Simulation summary

Task: estimate the r2SCAN+U result for Ni3Cr2O8 in C2221.
Answer: phonon band center 383 cm-1, Debye temperature from the first moment of the phonon density of states 735 K, widest gap in the phonon density of states 125 cm-1, phonon zero-point energy E_ZP 71.2 meV atom⁻¹ and constant-volume specific heat capacity at 298 K 0.592 J/g·K

Q: What does r2SCAN give for trigonal CuAsTeO6 in P-31c, #163?
A: The phonon band center is 371 cm-1, the Debye temperature from the first moment of the phonon density of states is 711 K, the widest gap in the phonon density of states is 22 cm-1, the phonon zero-point energy E_ZP is 68.9 meV atom⁻¹ and the constant-volume specific heat capacity at 298 K is 0.463 J/g·K.

Q: What does r2SCAN give for monoclinic Sr2PtRuO6 in C2/m, #12?
A: The centroid of the Sr-projected phonon DOS is 133 cm-1, the centroid of the Pt-projected phonon DOS is 156 cm-1, the centroid of the Ru-projected phonon DOS is 248 cm-1 and the centroid of the O-projected phonon DOS is 419 cm-1.

Task: estimate the r2SCAN result for Ba2Ru7O18 in P-1.
Answer: centroid of the Ba-projected phonon DOS 90 cm-1, centroid of the Ru-projected phonon DOS 250 cm-1 and centroid of the O-projected phonon DOS 442 cm-1

Task: estimate the r2SCAN result for Tl3BO3 in P63/m.
Answer: centroid of the Tl-projected phonon DOS 60 cm-1, centroid of the B-projected phonon DOS 852 cm-1 and centroid of the O-projected phonon DOS 407 cm-1

Q: What does r2SCAN+U give for calcite-type vanadium borate?
A: The centroid of the V-projected phonon DOS is 299 cm-1, the centroid of the B-projected phonon DOS is 886 cm-1 and the centroid of the O-projected phonon DOS is 533 cm-1.

Task: estimate the r2SCAN result for triclinic Ag2CuAsO4 in P1, #1.
Answer: centroid of the Ag-projected phonon DOS 81 cm-1, centroid of the Cu-projected phonon DOS 159 cm-1, centroid of the As-projected phonon DOS 307 cm-1 and centroid of the O-projected phonon DOS 420 cm-1

Q: What does r2SCAN+U give for orthorhombic U(PO4)Cl in Cmcm, #63?
A: The centroid of the U-projected phonon DOS is 120 cm-1, the centroid of the P-projected phonon DOS is 646 cm-1, the centroid of the O-projected phonon DOS is 481 cm-1 and the centroid of the Cl-projected phonon DOS is 160 cm-1.

Q: What does r2SCAN+rVV10 give for trigonal KSrBiCl6 in P-31c, #163?
A: The centroid of the K-projected phonon DOS is 110 cm-1, the centroid of the Sr-projected phonon DOS is 112 cm-1, the centroid of the Bi-projected phonon DOS is 85 cm-1 and the centroid of the Cl-projected phonon DOS is 138 cm-1.

Q: What does r2SCAN+rVV10 give for monoclinic Sr3B2Se6 in C2/c, #15?
A: The centroid of the Sr-projected phonon DOS is 105 cm-1, the centroid of the B-projected phonon DOS is 582 cm-1 and the centroid of the Se-projected phonon DOS is 138 cm-1.

Task: estimate the r2SCAN+rVV10 result for Tl3VSe4 in I-43m.
Answer: centroid of the Tl-projected phonon DOS 41 cm-1, centroid of the V-projected phonon DOS 307 cm-1 and centroid of the Se-projected phonon DOS 121 cm-1

Task: estimate the r2SCAN+U result for zinc-blende cobalt monoxide.
Answer: centroid of the Co-projected phonon DOS 200 cm-1 and centroid of the O-projected phonon DOS 448 cm-1

Q: What does r2SCAN+rVV10 give for rhombohedral PbSnTe2 in R3m, #160?
A: The centroid of the Pb-projected phonon DOS is 59 cm-1, the centroid of the Sn-projected phonon DOS is 82 cm-1 and the centroid of the Te-projected phonon DOS is 85 cm-1.

Q: What does r2SCAN+rVV10 give for Sr(H2PO2)2 in C2/c?
A: The centroid of the Sr-projected phonon DOS is 137 cm-1, the centroid of the H-projected phonon DOS is 1406 cm-1, the centroid of the P-projected phonon DOS is 505 cm-1 and the centroid of the O-projected phonon DOS is 457 cm-1.

Task: estimate the r2SCAN result for tetragonal La2MgO2Se2 in P-4m2, #115.
Answer: centroid of the La-projected phonon DOS 137 cm-1, centroid of the Mg-projected phonon DOS 238 cm-1, centroid of the O-projected phonon DOS 378 cm-1 and centroid of the Se-projected phonon DOS 120 cm-1

Q: What does r2SCAN give for tetragonal RuAsO4 in I41md, #109?
A: The centroid of the Ru-projected phonon DOS is 273 cm-1, the centroid of the As-projected phonon DOS is 258 cm-1 and the centroid of the O-projected phonon DOS is 475 cm-1.

Q: What does r2SCAN+rVV10 give for BaCuAsS4 in I-4?
A: The centroid of the Ba-projected phonon DOS is 78 cm-1, the centroid of the Cu-projected phonon DOS is 125 cm-1, the centroid of the As-projected phonon DOS is 207 cm-1 and the centroid of the S-projected phonon DOS is 226 cm-1.

Task: estimate the r2SCAN result for La2Ti4O11 in C2/c.
Answer: centroid of the La-projected phonon DOS 127 cm-1, centroid of the Ti-projected phonon DOS 320 cm-1 and centroid of the O-projected phonon DOS 424 cm-1

Task: estimate the r2SCAN+rVV10 result for YTeO3(NO3) in Cmce.
Answer: centroid of the Y-projected phonon DOS 185 cm-1, centroid of the N-projected phonon DOS 930 cm-1, centroid of the Te-projected phonon DOS 199 cm-1 and centroid of the O-projected phonon DOS 454 cm-1

Task: estimate the r2SCAN result for Cu3AsSe3S in Cm.
Answer: centroid of the Cu-projected phonon DOS 125 cm-1, centroid of the As-projected phonon DOS 173 cm-1, centroid of the Se-projected phonon DOS 147 cm-1 and centroid of the S-projected phonon DOS 248 cm-1

Task: estimate the r2SCAN result for monoclinic Nd2MgSnO6 in P21/c, #14.
Answer: centroid of the Nd-projected phonon DOS 138 cm-1, centroid of the Mg-projected phonon DOS 333 cm-1, centroid of the Sn-projected phonon DOS 224 cm-1 and centroid of the O-projected phonon DOS 413 cm-1

Q: What does r2SCAN give for cubic Ba2LuSbO6 in Fm-3m, #225?
A: The centroid of the Ba-projected phonon DOS is 103 cm-1, the centroid of the Lu-projected phonon DOS is 147 cm-1, the centroid of the Sb-projected phonon DOS is 251 cm-1 and the centroid of the O-projected phonon DOS is 390 cm-1.